Simulation summary

Task: estimate the MACE-MPA-0+D3(BJ) (machine-learned potential) result for SnGeTiO$_{6}$ in #149.
Answer: ΔE$_{f}$ -2.29 eV/atom

Q: What does RPA@r2SCAN give for Mo$_{5}$W in #65?
A: The ΔE$_{f}$ is 0.00 eV/atom.

Q: What does HSE06 give for Zr$_{4}$SeS in #12?
A: The ΔE$_{f}$ is -1.14 eV/atom.

Task: estimate the SevenNet-l3i5 (machine-learned potential) result for CsIrSe$_{2}$ in #166.
Answer: ΔE$_{f}$ -0.54 eV/atom

Q: What does LDA give for Ti2GeSi in Amm2 (remark: doubtful: it includes the strain energy of another functional's geometry)?
A: The ΔE$_{f}$ is -0.44 eV/atom.

Task: estimate the vdW-DF-cx result for CsZnAs in #194.
Answer: ΔE$_{f}$ -0.51 eV/atom

Q: What does LDA give for Zr$_{2}$TaB$_{6}$ in #191 (remark: doubtful: it includes the strain energy of another functional's geometry)?
A: The ΔE$_{f}$ is -0.97 eV/atom.

Q: What does r2SCAN give for BeZn$_{2}$Te$_{3}$ in #156?
A: The ΔE$_{f}$ is -0.51 eV/atom.

Task: estimate the HSE06 result for LiAgCdSiSe$_{3}$Te in #1.
Answer: ΔE$_{f}$ -0.64 eV/atom

Task: estimate the RPA@r2SCAN result for TiMoNiAu in P4mm.
Answer: ΔE$_{f}$ -0.15 eV/atom

Q: What does vdW-DF2 give for Ba$_{3}$Lu$_{2}$O$_{6}$ in #139?
A: The ΔE$_{f}$ is -3.53 eV/atom.

Task: estimate the r2SCAN result for CsCl-type CoSi in #221.
Answer: ΔE$_{f}$ -0.34 eV/atom
Experimentally, CoSi (FeSi type, P213) has a formation enthalpy of -24 kcal/mol.

Task: estimate the PET-OMAD-S (machine-learned potential) result for Hf$_{2}$RhZn in #123.
Answer: ΔE$_{f}$ -0.50 eV/atom

Task: estimate the r2SCAN+SOC result for Sc$_{2}$ZrZn in #99.
Answer: ΔE$_{f}$ -0.16 eV/atom

Task: estimate the r2SCAN result for Cs$_{3}$AsS$_{3}$ in #160.
Answer: ΔE$_{f}$ -1.11 eV/atom

Q: What does r2SCAN+rVV10 give for W$_{3}$Mo$_{6}$MnCr$_{2}$ in #44?
A: The ΔE$_{f}$ is 0.14 eV/atom.

Q: What does LDA give for SnGeS$_{3}$ in #148 (remark: doubtful: it includes the strain energy of another functional's geometry)?
A: The ΔE$_{f}$ is -0.30 eV/atom.

Q: What does LDA give for YTaC2 in R-3m?
A: The ΔE$_{f}$ is -0.57 eV/atom.

Q: What does r2SCAN+SOC give for LuPdCuSn in #216?
A: The ΔE$_{f}$ is -0.63 eV/atom.

Task: estimate the LDA result for TaCoNi in #74 (remark: doubtful: it includes the strain energy of another functional's geometry).
Answer: ΔE$_{f}$ -0.29 eV/atom

Task: estimate the PBEsol result for PRhF6 in R-3.
Answer: ΔE$_{f}$ -1.88 eV/atom

Q: What does PBEsol give for ZrIrP in #216?
A: The ΔE$_{f}$ is -0.97 eV/atom.

Task: estimate the r2SCAN+D4 result for Sr$_{3}$AlPO$_{3}$ in #194.
Answer: ΔE$_{f}$ -2.46 eV/atom

Task: estimate the SevenNet-0 (machine-learned potential) result for In4AsP3 in Cm.
Answer: ΔE$_{f}$ -0.21 eV/atom